DFT results

According to transition-state theory on rev-vdW-DF2//r²SCAN+rVV10, the reaction HfCp2Me2 → Hf(C5H5)2Me* + Me* (HfCp2Me2 = bis(cyclopentadienyl)dimethylhafnium) at a full inhibitor layer of butanethiol (bound by BuSH → C4H9S* + ½ H2; 6.1 per nm²), less one molecule per cell, on bare Cu(111) (1.48 nm² cell, gas at 10 Pa) (remark: not checked against measurements; from a constrained structure, not a true saddle; with estimated vibrations) has a log10 of the rate constant from the adsorbed state in s⁻¹ at 250 °C of -26.7.

According to transition-state theory on rev-vdW-DF2//r²SCAN+rVV10, the reaction N-H* + HfCp(NMe2)3 → N-Hf(NMe2)3* + CpH (HfCp(NMe2)3 = (cyclopentadienyl)tris(dimethylamido)hafnium) on TiN(111), with a full layer of NH in the places of the next N (0.93 nm² cell, gas at 10 Pa) (remark: this method missed its lab check on sticking probabilities; crowded by its periodic images; with estimated vibrations) has a log10 of the rate constant from the adsorbed state in s⁻¹ at 250 °C of -11.0.

At the transition-state theory on optB88-vdW//r²SCAN+rVV10 level, the reaction [C8H18O3P]* + HfCl4 → Cl* + [C8H18O3P]HfCl3* at a full inhibitor layer of octylphosphonic acid (bound by OctPO3H2 → PC8H18O3* + ½ H2; 5.7 per nm²) on clean (0001) surface of ruthenium (1.57 nm² cell, gas at 10 Pa) (remark: not checked against measurements; a lower path may exist; from a constrained structure, not a true saddle; the top may be a constrained point on the way into the layer; with estimated vibrations) shows a log10 of the rate constant from the adsorbed state in s⁻¹ at 250 °C of -25.1.

At the transition-state theory on optB88-vdW//r²SCAN+rVV10 level, the reaction InCp → In* + C5H5* (InCp = (cyclopentadienyl)indium) on amorphous HfO2 with 6.7 OH per nm² (1.19 nm² cell, gas at 10 Pa) (remark: r2SCAN+rVV10 missed its lab check on sticking probabilities; one patch of a glass that a learned potential made; with estimated vibrations) shows a log10 of the rate constant from the adsorbed state in s⁻¹ at 250 °C of 6.7.

At the transition-state theory on ωB97M-V//r²SCAN+rVV10 level, the reaction N-H* + MoCp2H2 → N-MoH2(C5H5)* + CpH (MoCp2H2 = bis(cyclopentadienyl)dihydridomolybdenum) at a full inhibitor layer of acetic acid (bound by AcOH + NH2* → C2H3O2* + NH3; 4.3 per nm²), less one molecule per cell, on amorphous Si3N4 with 4.3 NH2 and 4.3 NH per 100 Å² of surface (1.16 nm² cell, gas at 10 Pa) (remark: not checked against measurements; its edge-sharing tetrahedra may be unusually reactive; one patch of a glass that a learned potential made; the slab has a lower form; with estimated vibrations) shows a log10 of the rate constant from the adsorbed state in s⁻¹ at 250 °C of -25.6.

At the transition-state theory on rev-vdW-DF2//r²SCAN+rVV10 level, the reaction [C5H7O2]* + MoO2Cl2 → Cl* + [C5H7O2]MoO2Cl* at a full inhibitor layer of acetylacetone (enol) (bound by Hacac + OH* → C5H7O2* + H2O; 3.6 per nm²), less one molecule per cell, on a-Al2O3 slab with 7.2 surface OH per nm² (1.11 nm² cell, gas at 10 Pa) (remark: not checked against measurements; a surface atom is drawn up, over an unknown barrier; from a constrained structure, not a true saddle; one patch of a glass that a learned potential made; the slab has a lower form; the top may be a constrained point on the way into the layer; with estimated vibrations) shows a log10 of the rate constant from the adsorbed state in s⁻¹ at 400 °C of 6.9.

According to transition-state theory on HSE06-D3(BJ)//r²SCAN+rVV10, the reaction O-[C3H9Si]* + MoCl5 → O-MoCl4* + [C3H9Si]Cl at a full inhibitor layer of (dimethylamino)trimethylsilane (bound by SiMe3(NMe2) + H* → SiC3H9* + C2H7N; 3.4 per nm²), less one molecule per cell, on Si(100)(2×1) saturated with one OH/H pair per dimer (all OH on one side of the row) (1.18 nm² cell, gas at 10 Pa) (remark: not checked against measurements; an electron may have moved between the precursor and the surface; an unconfirmed saddle; its electronic state is in doubt; with estimated vibrations) has a log10 of the rate constant from the adsorbed state in s⁻¹ at 400 °C of -4.7.

According to transition-state theory on optB88-vdW//r²SCAN+rVV10, the reaction O-H* + Ru(EtCp)2 → O-Ru(EtCp)* + EtCpH (Ru(EtCp)2 = bis(ethylcyclopentadienyl)ruthenium) at a full inhibitor layer of 3-hexyne (bound by hexyne + H* → C6H11*; 2.8 per nm²), less one molecule per cell, on wurtzite CoO(0001) with 5.7 bridging OH per nm² (a model of cobalt's native oxide) (1.40 nm² cell, gas at 10 Pa) (remark: not checked against measurements; this method nearly closes the oxide's gap; with estimated vibrations) has a log10 of the rate constant from the adsorbed state in s⁻¹ at 250 °C of -10.7.

According to transition-state theory on optB88-vdW//r²SCAN+rVV10, the reaction Ru(C6H6)(chd·H)* + H2 → RuH(C6H6)(chd·H)* + H* (with that H on an atom that held the fragment) on amorphous TiO2 with 4.1 OH per nm², carrying the product of O-H* + Ru(C6H6)(chd) → O-Ru(C6H6)(chd·H)* (1.46 nm² cell, gas at 10 Pa) (remark: not checked against measurements; a lower path may exist; one patch of a glass that a learned potential made; with estimated vibrations) has a log10 of the rate constant from the adsorbed state in s⁻¹ at 250 °C of 1.7.

At the transition-state theory on optB88-vdW//r²SCAN+rVV10 level, the reaction N-H* + Hf(MeCp)2Me(OMe) → N-Hf(MeCp)2Me* + MeOH (Hf(MeCp)2Me(OMe) = methoxo(methyl)bis(methylcyclopentadienyl)hafnium) on a-Si2N2O (NH2: 1.7 nm⁻², OH: 3.4 nm⁻², NH: 3.4 nm⁻²) (1.18 nm² cell, gas at 10 Pa) (remark: r2SCAN+rVV10 missed its lab check on sticking probabilities; its edge-sharing tetrahedra may be unusually reactive; one patch of a glass that a learned potential made; the slab has a lower form; with estimated vibrations) shows a log10 of the rate constant from the adsorbed state in s⁻¹ at 250 °C of -1.4.

According to transition-state theory on optB88-vdW//r²SCAN+rVV10, the reaction [C4H7O]* + Mo(cht)(CO)3 → [C4H7O]Mo(cht)(CO)2* + CO (Mo(cht)(CO)3 = tricarbonyl(cycloheptatriene)molybdenum) at a full inhibitor layer of butanal (bound by butanal → C4H7O* + ½ H2; 4.0 per nm²) on clean (110) surface of tungsten (1.48 nm² cell, gas at 10 Pa) (remark: not checked against measurements; a spectator ligand has slipped on or left its metal; an unconfirmed saddle; the top may be a constrained point on the way into the layer; with estimated vibrations) has a log10 of the rate constant from the adsorbed state in s⁻¹ at 250 °C of -12.6.

According to transition-state theory on rev-vdW-DF2//r²SCAN+rVV10, the reaction O-H* + Ru(PhEt)(Et-chd) → O-Ru(Et-chd)(PhEt·H)* (Ru(PhEt)(Et-chd) = (1-ethyl-1,4-cyclohexadiene)(ethylbenzene)ruthenium) on 4H-SiC(0001), with one OH on each top Si atom (0.98 nm² cell, gas at 10 Pa) (remark: this method missed its lab check on sticking probabilities; a lower path may exist; crowded by its periodic images; on the hexagonally stacked one of this polytype's two terraces; with estimated vibrations) has a log10 of the rate constant from the adsorbed state in s⁻¹ at 250 °C of -9.1.

At the transition-state theory on HSE06-D3(BJ)//r²SCAN+rVV10 level, the reaction Ru(PhEt)* + H2 → RuH(PhEt)* + H* (with that H on an atom that held the fragment) on amorphous MoO3 with 4.1 OH per nm² (a model of molybdenum's native oxide), carrying the product of Ru(PhEt)(Et-chd) → Ru(PhEt)* + Et-chd (1.46 nm² cell, gas at 10 Pa) (remark: not checked against measurements; a lower path may exist; a structure isn't fully relaxed; from a constrained structure, not a true saddle; includes a rearrangement of the surface; its electronic state is in doubt; one patch of a glass that a learned potential made; the precursor's own reaction is doubtful; with estimated vibrations) shows a log10 of the rate constant from the adsorbed state in s⁻¹ at 250 °C of 5.2.

According to transition-state theory on rev-vdW-DF2//r²SCAN+rVV10, the reaction RuCpEt(CO)2 → Ru(C5H5)Et(CO)* + CO (RuCpEt(CO)2 = dicarbonyl(cyclopentadienyl)(ethyl)ruthenium) at a full inhibitor layer of bis(dimethylamino)dimethylsilane (bound by SiMe2(NMe2)2 + H* → SiC4H12N* + C2H7N; 2.1 per nm²) on a-SiO2 slab with 4.1 surface OH per nm² (1.45 nm² cell, gas at 10 Pa) (remark: not checked against measurements; from a constrained structure, not a true saddle; one patch of a glass that a learned potential made; the slab has a lower form; with estimated vibrations) has a log10 of the rate constant from the adsorbed state in s⁻¹ at 250 °C of -15.1.

At the transition-state theory on optB88-vdW//r²SCAN+rVV10 level, the reaction Si3H8 → SiH2(SiH3)* + SiH3* on clean Ge(100)-p(2×2) with buckled dimers (1.28 nm² cell, gas at 10 Pa) (remark: r2SCAN+rVV10 missed its lab check on sticking probabilities; a lower path may exist; with estimated vibrations) shows a log10 of the rate constant from the adsorbed state in s⁻¹ at 250 °C of 4.1.

According to transition-state theory on optB88-vdW//r²SCAN+rVV10, the reaction [C5H7O2]* + Zr(NMe2)4 → NMe2* + [C5H7O2]Zr(NMe2)3* (Zr(NMe2)4 = tetrakis(dimethylamido)zirconium) at a full inhibitor layer of acetylacetone (enol) (bound by Hacac + OH* → C5H7O2* + H2O; 3.0 per nm²) on monoclinic ZrO2(-111), hydroxylated (4.5 bridging OH per nm²) (1.33 nm² cell, gas at 10 Pa) (remark: not checked against measurements; a higher saddle may lie on the way; an unconfirmed saddle; with estimated vibrations) has a log10 of the rate constant from the adsorbed state in s⁻¹ at 250 °C of -18.1.